Computed values

monoclinic C2 Ge1 Si4 (space group Cm), point defect Al_Si (site 5 of 8), sublattice concentration 1/24 by BEEF-vdW → near-Fermi-level density of states (DOS, window half-width ≈ 0.4 eV) 0.193 states/eV per atom
Bi5S7 (space group C2/m), neutral Bi vacancy (site 1 of 3), 36-atom cell by GGA-PBEsol → near-Fermi-level density of states (DOS, window half-width ≈ 0.4 eV) 0.030 states/eV per atom
Yb3PbO (space group Pm-3m), Sc substituting for Yb, 4.17% Sc by OFR2 (remark: doubtful) → near-Fermi-level density of states (DOS, window half-width ≈ 0.4 eV) 0.132 states/eV per atom
cubic FeV2O4, point defect Cd_V, sublattice concentration 1/8 by HSE06 (remark: doubtful: the run may have ended in a false, metastable or unconverged electronic or spin state) → near-Fermi-level density of states (DOS, window half-width ≈ 0.4 eV) 0.151 states/eV per atom, near-E_F spin polarization -100 %, largest atomic spin magnetic moment 3.681 Bohr magnetons
tetragonal Fe6 Ni1 Pd1 Pt2 (space group P4mm), point defect Ga_Pt (site 2 of 2), Ga doping level: 25% by v2-sregTM → near-Fermi-level density of states (DOS, window half-width ≈ 0.4 eV) 0.793 states/eV per atom, near-E_F spin polarization -55.26 %, total spin moment per cell 36.43 Bohr magnetons, largest atomic spin magnetic moment 2.917 Bohr magnetons
orthorhombic Hf1 N2 Zr3 (space group Amm2) by HSE06 → near-Fermi-level density of states (DOS, window half-width ≈ 0.4 eV) 0.346 states/eV per atom
triclinic As3 Nb4 P3 Ta2 (space group P1), point defect Zr_Nb (site 3 of 4), sublattice concentration 1/16 by BLYP → near-Fermi-level density of states (DOS, window half-width ≈ 0.4 eV) 0.356 states/eV per atom
Fe2CoPt2Ni3 (space group P4mm) by r2SCAN+rVV10 → near-Fermi-level density of states (DOS, window half-width ≈ 0.4 eV) 0.625 states/eV per atom, near-E_F spin polarization -50.56 %, largest atomic spin magnetic moment 3.307 Bohr magnetons
orthorhombic Mo3 Ti5 (space group Pmm2), point defect Ta_Ti (site 1 of 4), sublattice concentration 1/20 by GGA-PBEsol → near-Fermi-level density of states (DOS, window half-width ≈ 0.4 eV) 1.402 states/eV per atom
Y2Pd4CuGa3 (space group P-4m2), neutral Cu-on-Ga antisite (5-fold site), 40-atom cell by HSE06 → near-Fermi-level density of states (DOS, window half-width ≈ 0.4 eV) 0.401 states/eV per atom
tetragonal Bi1 In3 Te4 (space group I4/mmm), point defect Bi_Te^{×} (next to 1 Bi and 5 In), 32-site supercell by GGA-PBEsol → near-Fermi-level density of states (DOS, window half-width ≈ 0.4 eV) 0.457 states/eV per atom
monoclinic Au2 Sn4 Sr3 (space group C2/m) by SOGGA → near-Fermi-level density of states (DOS, window half-width ≈ 0.4 eV) 0.405 states/eV per atom
cubic Cu1 La1 Mg1 Zn1 (space group F-43m), point defect Ca_Mg, sublattice concentration 1/8 by GGA-PBEsol → near-Fermi-level density of states (DOS, window half-width ≈ 0.4 eV) 0.551 states/eV per atom
PdNi4In (space group F-43m), Sn substituting for In, 1 in 4 by r²SCAN → near-Fermi-level density of states (DOS, window half-width ≈ 0.4 eV) 1.040 states/eV per atom
monoclinic Hf1 Mo1 N4 Ti2 (space group P2/m) by SOGGA → near-Fermi-level density of states (DOS, window half-width ≈ 0.4 eV) 0.442 states/eV per atom
AgAl2Te4 (space group P-42m), neutral Te interstitial, 28-atom cell by HSE06 → near-Fermi-level density of states (DOS, window half-width ≈ 0.4 eV) 0.273 states/eV per atom
orthorhombic Si1 Ta1 W1 (space group Pnma) by HSE06 → near-Fermi-level density of states (DOS, window half-width ≈ 0.4 eV) 0.482 states/eV per atom
HfMoPt4Si6 (space group Pm), neutral Pt vacancy (site 1 of 4), 24-atom cell by GGA-PBEsol → near-Fermi-level density of states (DOS, window half-width ≈ 0.4 eV) 0.302 states/eV per atom
trigonal Mo3 S3 Se5 V1 (space group P3m1), point defect Fe_Mo (site 1 of 3), sublattice concentration 1/9 by rVV10 → near-Fermi-level density of states (DOS, window half-width ≈ 0.4 eV) 0.360 states/eV per atom, near-E_F spin polarization 3.49 %, total spin moment per cell 3.801 Bohr magnetons, largest atomic spin magnetic moment 1.211 Bohr magnetons
FeBi2O6 (space group P42/mnm), As substituting for Bi, 1 in 8 by GGA-PBEsol → near-Fermi-level density of states (DOS, window half-width ≈ 0.4 eV) 0.331 states/eV per atom, near-E_F spin polarization -8.20 %, total spin moment per cell 9.942 Bohr magnetons, largest atomic spin magnetic moment 2.776 Bohr magnetons
Ti5TaAl6 (space group Cmmm), Zr substituting for Ti (next to 8 Al, 1 Ta and 3 Ti), 1 in 15 by r2SCAN+D3(BJ)-ATM → near-Fermi-level density of states (DOS, window half-width ≈ 0.4 eV) 0.697 states/eV per atom
tetragonal Ag1 Ni5 Te8 (space group I-4m2), point defect Ag_Ni^{×} (4-fold site), 28-site supercell by optB86b-vdW → near-Fermi-level density of states (DOS, window half-width ≈ 0.4 eV) 0.628 states/eV per atom
monoclinic Co1 S3 V1 (space group P21/m), neutral vanadium on the Co site, 30-site supercell by LDA → near-Fermi-level density of states (DOS, window half-width ≈ 0.4 eV) 0.676 states/eV per atom, near-E_F spin polarization 7.30 %, total spin moment per cell 1.87 Bohr magnetons, largest atomic spin magnetic moment 1.212 Bohr magnetons
delta-WN (space group P-6m2) by optB88-vdW → near-Fermi-level density of states (DOS, window half-width ≈ 0.4 eV) 0.532 states/eV per atom